First-principles data

Calculations on Cu$_2$SnS$_2$Te in Imm2 with PET-OMAD-S (machine-learned potential) yield a formation energy per atom of -0.3 eV per atom. Calculations on La$_6$LuGaO in F$\bar{4}$3m with LAK (remark: doubtful: it includes the strain energy of another functional's geometry) yield a formation energy per atom of -0.7 eV per atom. Calculations on MoTi2NbN4 in R3m with SevenNet-0 (machine-learned potential) yield a formation energy per atom of -1.2 eV per atom. With rSCAN, we obtain for CsRb3Cd4O2Se4 in P1 (remark: doubtful: it includes the strain energy of another functional's geometry) a formation energy per atom of -1.2 eV per atom. With r2SCAN+D3(BJ), we obtain for ZrWSnS6 in Cm a formation energy per atom of -1.0 eV per atom. Calculations on UNi6Ge6 in P6/mmm with PBEsol yield a formation energy per atom of -0.3 eV per atom. Calculations on VGa2 in P6222 with rMS-RPBEl (remark: doubtful: it includes the strain energy of another functional's geometry) yield a formation energy per atom of -0.1 eV per atom. Calculations on Mn$_3$Co$_2$PtNi$_2$ in Fmm2 with SevenNet-l3i5 (machine-learned potential) (remark: doubtful: it relaxed to a cell whose proportions differ from the given one's by over 8%) yield a formation energy per atom of 0.0 eV per atom. Calculations on NaLi2LuP2 in P-3m1, No. 164 with HSE06 yield a formation energy per atom of -1.0 eV per atom. Calculations on WSn$_2$S$_4$Se$_2$ in C2/m with r2SCAN+rVV10 (remark: doubtful: it includes the strain energy of another functional's geometry) yield a formation energy per atom of -0.4 eV per atom. Calculations on MgZn$_5$SeTe$_5$ in P3m1 with WC (remark: doubtful: it includes the strain energy of another functional's geometry) yield a formation energy per atom of -0.5 eV per atom. Calculations on WCo2Ni in P4/mmm with LDA (remark: doubtful: it includes the strain energy of another functional's geometry) yield a formation energy per atom of -0.1 eV per atom. With PBEsol, we obtain for Sr2Au2TiSe5 in C2/m a formation energy per atom of -1.1 eV per atom. With r2SCAN, we obtain for Ir$_2$NiSn in P4/mmm a formation energy per atom of 0.0 eV per atom. With HSE06, we obtain for Li$_2$Ba$_7$Sn$_2$P$_{12}$O$_{40}$ in P$\bar{1}$ a formation energy per atom of -2.6 eV per atom. With LDA, we obtain for Al$_3$Ga$_2$P$_2$As$_3$ in Cm (remark: doubtful: it includes the strain energy of another functional's geometry) a formation energy per atom of -0.4 eV per atom.